DFT results

1. K2TaNbO6 (space group R3m), +1.5% biaxial strain in the (0001) plane: RPBE mean electron mass 0.78 electron masses
2. monoclinic In$_{2}$HfGeO$_{7}$ (space group Cm): PBEsol mean electron mass 0.37 electron masses
3. Ba2TiPbO6 (space group Fm-3m): revPBE mean electron mass 0.34 electron masses
4. Na2BiNbO6 (space group R3): PBE mean electron mass 0.49 electron masses
5. Cs2InBiF6 (space group Fm-3m): LDA mean electron mass 0.36 electron masses
6. In$_{6}$Se$_{5}$S, atomically thin sheet, biaxial strain ε$_{∥}$ = -1%: PBE mean electron mass 0.20 electron masses
7. trigonal AlBNP (space group P3m1), (0001) in-plane biaxial strain of -1%: PBEsol mean electron mass 0.41 electron masses
8. InSi2VO8 (space group I-4m2): vdW-DF-C09 mean electron mass 1.95 electron masses
9. tetragonal Ca$_{2}$AlTaO$_{6}$ (space group P4/mmm): PBE mean electron mass 0.42 electron masses
10. rhombohedral ordered Mg$_{0.5}$Zn$_{0.5}$O (space group R-3m), (0001) in-plane biaxial strain of -1%: mBJ mean electron mass 0.39 electron masses
11. trigonal ordered Ge$_{0.5}$Si$_{0.5}$O$_{2}$ (space group P-3m1), at p = 4 GPa: PBE mean electron mass 0.50 electron masses
12. tetragonal ZrPb$_{4}$Ge$_{5}$ (space group I-4): PBEsol (remark: doubtful: the gap is so narrow that the bands may be inverted) mean electron mass 0.61 electron masses